bare W(110) surface, reaction [C4H9S]* + Hf(OtBu)4 → OtBu* + [C4H9S]Hf(OtBu)3 (Hf(OtBu)4 = tetrakis(tert-butoxo)hafnium) at a full inhibitor layer of butanethiol (bound by BuSH → C4H9S* + ½ H2; 6.1 per nm²), lateral cell area: 1.48 nm² | optB88-vdW//r2SCAN+rVV10 (remark: not checked against measurements; a surface atom is drawn up, over an unknown barrier; an inhibitor lifts off the surface, over an unknown barrier; from a constrained structure, not a true saddle) | TS energy relative to separated reactants: 8.08 eV | activation energy Ea referenced to the adsorbed state: 9.00 eV
wurtzite CoO(0001) with 5.7 bridging OH per nm² (a model of cobalt's native oxide), reaction O-H* + Mo(C6H6)2 → O-Mo(C6H6)(C6H6·H)*, 1.40 nm² cell | optB88-vdW//r2SCAN+rVV10 (remark: r2SCAN+rVV10 missed its lab check on barriers; a lower path may exist; a structure isn't fully relaxed; this method nearly closes the oxide's gap) | TS energy relative to separated reactants: 0.69 eV
amorphous WO3 with 4.1 OH per nm² (a model of tungsten's native oxide), inhibitor layer of trimethoxy(propyl)silane (bound by Si(nPr)(OMe)3 + H* → SiC5H13O2* + CH4O), 1.46 nm² cell | optB88-vdW//r2SCAN+rVV10 (remark: r2SCAN+rVV10 missed its lab check on layers' densities and losses; one patch of a glass that a learned potential made) | full-layer coverage, until sites run out or further molecules gain over 0.5 eV less than the first: 2.0 molecules per nm²
AlN(0001), with NH2 on three in four of the top Al atoms and NH3 on the rest, carrying the product of Ru(PhEt)(Et-chd) → Ru(PhEt)* + Et-chd, reaction Ru(PhEt)* + H2 → Ru(H2)* + PhEt (with the co-reactant's H-H bond parted), 1.00 nm² surface unit cell, gas-phase pressure of 10 Pa | transition-state theory on r2SCAN+rVV10 (remark: not checked against measurements; a higher saddle may lie on the way; a lower path may exist; the polar slab has an unscreened field; the precursor's own reaction is doubtful) | log10 of the reaction probability per surface collision at 250 °C: -10.0
bare Cu(111), bis(ethylcyclopentadienyl)ruthenium adsorbed on a full inhibitor layer of butylsilane (bound by SiH3(nBu) → SiC4H11* + ½ H2; 6.1 per nm²), less one molecule per cell,, 1.48 nm² cell, gas at 10 Pa | transition-state theory on r2SCAN+rVV10 (remark: not checked against measurements; with estimated vibrations) | log10(equilibrium coverage) of the molecularly adsorbed species at 250 °C, as a fraction of sites and with reactions neglected: -7.0
methylated amorphous SiO2 (a model of SiOCH), with 2.8 Si-CH3 and 1.4 OH per nm², carrying the product of O-H* + CoCp2 → O-Co(C5H5)* + CpH, H2 adsorbed, 1.45 nm² surface unit cell, gas-phase pressure of 10 Pa | transition-state theory on ωB97M-V//r2SCAN+rVV10 (remark: not checked against measurements; one patch of a glass that a learned potential made; the precursor's own reaction is doubtful; the slab may have a lower form) | log10(equilibrium coverage) of the molecularly adsorbed species at 250 °C, as a fraction of sites and with reactions neglected: -13.7
product state of Ru(chd)(CO)₃ → Ru(chd)(CO)₂* + CO on amorphous Ta₂O₅ with 4.7 OH per nm², H2 adsorbed, lateral cell area: 1.27 nm² | rev-vdW-DF2//r2SCAN+rVV10 (remark: not checked against measurements; one patch of a glass that a learned potential made; the precursor's own reaction is doubtful; the slab has a lower form) | molecular adsorption energy (negative if bound): -0.08 eV
bare Ru(0001), reaction [C2H5S2]* + Ru(tmm)(CO)3 → [C2H5S2]Ru(tmm)(CO)2* + CO (Ru(tmm)(CO)3 = tricarbonyl(trimethylenemethane)ruthenium) at a full inhibitor layer of 1,2-ethanedithiol (bound by ethanedithiol → C2H5S2* + ½ H2; 3.2 per nm²), 1.57 nm² cell | r2SCAN+rVV10 (remark: not checked against measurements) | reaction energy from the separated reactants to the separated products: 0.70 eV
bare Mo(110) surface, reaction C3H9Si* → CH3* + C2H6Si* at a full inhibitor layer of chlorotrimethylsilane (bound by SiMe3Cl → SiC3H9* + Cl*; 2.0 per nm²), lateral cell area: 1.54 nm² | transition-state theory on rev-vdW-DF2//r2SCAN+rVV10 (remark: r2SCAN+rVV10 missed its lab check on layers' densities and losses; faster ways of decomposing weren't searched; the product can fall back, so it assumes a further step that takes 1 s; the products may lie far above their lowest places; with estimated vibrations) | log10 of the net turnover frequency in s⁻¹ at 150 °C, neglecting competing reactions: -0.4 | log10 of the net turnover frequency in s⁻¹ at 250 °C, neglecting competing reactions: -0.4 | log10 of the net turnover frequency in s⁻¹ at 350 °C, neglecting competing reactions: -0.4 | log10 of the net turnover frequency in s⁻¹ at 450 °C, neglecting competing reactions: -0.4
amorphous Si3N4 with 4.3 NH2 and 4.3 NH per nm², reaction N-H* + Si(NCO)4 → N-Si(NCO)3* + HNCO, 1.16 nm² cell, gas at 10 Pa | transition-state theory on ωB97M-V//r2SCAN+rVV10 (remark: r2SCAN+rVV10 missed its lab check on sticking probabilities; its edge-sharing tetrahedra may be unusually reactive; one patch of a glass that a learned potential made; the slab has a lower form) | log10 of the net turnover frequency in s⁻¹ at 150 °C, neglecting competing reactions: 2.5 | log10 of the net turnover frequency in s⁻¹ at 250 °C, neglecting competing reactions: 1.2 | log10 of the net turnover frequency in s⁻¹ at 350 °C, neglecting competing reactions: 0.3 | log10 of the net turnover frequency in s⁻¹ at 450 °C, neglecting competing reactions: -0.3
Si₀.₅Ge₀.₅(100) with OH on each dimer's Si and H on its Ge, on alternate sides of the row, reaction MoOCl4 → MoOCl3* + Cl* (opening one of the surface's Si-Ge bonds), lateral cell area: 1.22 nm² | optB88-vdW//r2SCAN+rVV10 (remark: r2SCAN+rVV10 missed its lab check on barriers; a lower path may exist; one random arrangement of the alloy; the saddle covers only part of the step; the saddle may be that of another motion) | TS energy relative to separated reactants: -0.42 eV
hydroxylated monoclinic HfO2(-111), with 2.3 terminal OH and 2.3 bridging OH per nm², reaction O-H* + Ru(EtCp)2 → O-Ru(EtCp)* + EtCpH (Ru(EtCp)2 = bis(ethylcyclopentadienyl)ruthenium), 1.31 nm² cell, gas at 10 Pa | transition-state theory on HSE06-D3(BJ)//r2SCAN+rVV10 (remark: r2SCAN+rVV10 missed its lab check on sticking probabilities) | Arrhenius activation energy referenced to the adsorbed state at 250 °C: 2.12 eV | lg(k/s⁻¹) for the reaction starting from the adsorbed state, 250 °C: -7.7 | log kb (base 10, backward reaction, s⁻¹) at 250 °C: 9.3 | log10 of the reaction probability per surface collision at 250 °C: -14.9
bare TiN(100), H2 adsorbed on a full inhibitor layer of acetic acid (bound by AcOH → C2H3O2* + ½ H2; 5.6 per nm²), 1.78 nm² cell | RPBE//r2SCAN+rVV10 (remark: r2SCAN+rVV10 missed its lab check on layers' densities and losses) | molecular adsorption energy (negative if bound): 0.10 eV
disordered RuO₂/Ru(0001) with 3.8 OH nm⁻², a stand-in for ruthenium's native oxide, reaction C5H7O2* + H* → Hacac at a full inhibitor layer of acetylacetone (enol) (bound by Hacac + OH* → C5H7O2* + H2O; 2.5 per nm²), lateral cell area: 1.57 nm² | r2SCAN+rVV10 (remark: this method missed its lab check on layers' densities and losses; a higher saddle may lie on the way; a structure isn't fully relaxed; its electronic state is in doubt; one patch of a glass that a learned potential made; other bonds change too) | activation barrier: 2.30 eV
amorphous MoO3 with 4.1 OH per nm² (a model of molybdenum's native oxide), reaction [C2H3O2]* + MoCl5 → Cl* + [C2H3O2]MoCl4* at a full inhibitor layer of acetic acid (bound by AcOH + OH* → C2H3O2* + H2O; 4.1 per nm²), less one molecule per cell,, 1.46 nm² cell, gas at 10 Pa | transition-state theory on r2SCAN+rVV10 (remark: not checked against measurements; an unconfirmed saddle; one patch of a glass that a learned potential made; the reference layer relaxed to a lower form; with estimated vibrations) | log10(ν / s⁻¹) of the reaction out of the adsorbed state at 400 °C: 13.2 | lg(k/s⁻¹) for the reaction starting from the adsorbed state, 400 °C: 2.5
hydroxylated (1̄11) surface of monoclinic ZrO₂, with 4.5 bridging OH groups per nm², reaction [C2H3O2]* + HfCl4 → Cl* + [C2H3O2]HfCl3* at a full inhibitor layer of acetic acid (bound by AcOH + OH* → C2H3O2* + H2O; 4.5 per nm²), less one molecule per cell,, 1.33 nm² surface unit cell, gas-phase pressure of 10 Pa | transition-state theory on optB88-vdW//r2SCAN+rVV10 (remark: not checked against measurements; a higher saddle may lie on the way; an unconfirmed saddle; with estimated vibrations) | Arrhenius activation energy referenced to the adsorbed state at 250 °C: 0.33 eV | lg(k/s⁻¹) for the reaction starting from the adsorbed state, 250 °C: 9.9 | log10 of forward reaction events per site per second at 250 °C, disregarding the reverse reaction: 4.1
H-passivated Ge(100)-2×1 with each dimer atom bonded to one H, reaction Ge-H* + MoF6 → Ge-MoF5* + HF, 1.28 nm² surface unit cell, gas-phase pressure of 10 Pa | transition-state theory on rev-vdW-DF2//r2SCAN+rVV10 (remark: this method missed its lab check on sticking probabilities; an electron probably moves on adsorption; the path was followed in a higher electronic state; with estimated vibrations) | log10 of the net turnover frequency in s⁻¹ at 150 °C, neglecting competing reactions: -10.4 | log10 of the net turnover frequency in s⁻¹ at 250 °C, neglecting competing reactions: -8.4 | log10 of the net turnover frequency in s⁻¹ at 350 °C, neglecting competing reactions: -7.0 | log10 of the net turnover frequency in s⁻¹ at 450 °C, neglecting competing reactions: -5.9
a-Al₂O₃ (7.2 OH/nm²), MoO2Cl2 adsorbed on a full inhibitor layer of (dimethylamino)dimethyl(3,3,3-trifluoropropyl)silane (bound by SiMe2(C2H4CF3)(NMe2) + H* → SiC5H10F3* + C2H7N; 1.8 per nm²), less one molecule per cell,, lateral cell area: 1.11 nm² | transition-state theory on HSE06-D3(BJ)//r2SCAN+rVV10 (remark: not checked against measurements; one patch of a glass that a learned potential made; the slab has a lower form; with estimated vibrations) | kB T² d ln k_des/dT for molecular desorption at 400 °C: 1.61 eV | lg(k_des/s⁻¹), molecular desorption, T = 250 °C: 2.3 | lg(k_des/s⁻¹), molecular desorption, T = 400 °C: 5.7 | lg(k_des/s⁻¹), molecular desorption, T = 550 °C: 7.9
Rh(111) (clean) vs. a-SiO₂ (4.1 OH nm⁻²), initial uptake of tricarbonyl(trimethylenemethane)ruthenium with no inhibitor, partial pressure of the precursor: 10 Pa | transition-state theory on optB88-vdW//r2SCAN+rVV10 (no better than guessing on published processes) (remark: r2SCAN+rVV10 missed its lab check on sticking probabilities; first steps on ideal surfaces, not a film's selectivity; one patch of a glass that a learned potential made; the reference surface relaxed to a lower form; the slab has a lower form; this approach missed its lab check on selectivity; uptake on Rh(111) may be too high) | log10 of the ratio of the uptake rate on Rh(111) to that on SiO₂ at 150 °C: 4.6
La₂O₃(0001) (hexagonal, hydroxylated, 10.0 OH/nm²), reaction [C4H9S]* + Hf(NMe2)4 → NMe2* + [C4H9S]Hf(NMe2)3 (Hf(NMe2)4 = tetrakis(dimethylamido)hafnium) at a full inhibitor layer of butanethiol (bound by BuSH + OH* → C4H9S* + H2O; 5.8 per nm²), 1.20 nm² surface unit cell, gas-phase pressure of 10 Pa | transition-state theory on optB88-vdW//r2SCAN+rVV10 (remark: not checked against measurements; from a constrained structure, not a true saddle; the slab has a lower form; the surface has many forms, and lower ones may exist; with estimated vibrations) | Arrhenius activation energy referenced to the adsorbed state at 250 °C: 9.95 eV | lg(k/s⁻¹) for the reaction starting from the adsorbed state, 250 °C: -88.6 | log10 of the reaction probability per surface collision at 250 °C: -100.6
dimerized Si(100)-(2×1) slab bearing one NH₂ per dimer along one side of the row and one H per dimer along the other, reaction N-H* + Hf(MeCp)2Me(OMe) → N-Hf(MeCp)2Me* + MeOH (Hf(MeCp)2Me(OMe) = methoxo(methyl)bis(methylcyclopentadienyl)hafnium), lateral cell area: 1.18 nm² | r2SCAN+rVV10 (remark: this method missed its lab check on barriers; a lower path may exist; crowded by its periodic images) | activation energy Ea referenced to the adsorbed state: 1.14 eV
bare cubic TaN(100), distorted, reaction Hf(NMe2)4 → C8H23HfN4* + H* (by C-H scission, on the surface's metal atoms; Hf(NMe2)4 = tetrakis(dimethylamido)hafnium) at a full inhibitor layer of bis(dimethylamino)dimethylsilane (bound by SiMe2(NMe2)2 → SiC4H12N* + C2H6N*; 1.3 per nm²), less one molecule per cell,, 1.54 nm² surface unit cell, gas-phase pressure of 10 Pa | transition-state theory on r2SCAN+rVV10 (remark: not checked against measurements; its electronic state is in doubt; the ideal slab's distortion is peculiar to this cell; with estimated vibrations) | log10 of the reaction probability per surface collision at 250 °C: 0.0
clean (001) surface of C54-TiSi₂, reaction Ru(C6H6)(chd) → C12H13Ru* + H* (by C-H scission; Ru(C6H6)(chd) = (benzene)(1,3-cyclohexadiene)ruthenium), lateral cell area: 1.57 nm² | r2SCAN+rVV10 (remark: the slab has a lower form) | C–H separation at the saddle point for the bond that breaks: 1.69 angstrom | TS imaginary frequency (lower bound): 435 cm^-1 | zero-point energy difference between the transition state and the separated reactants: -0.18 eV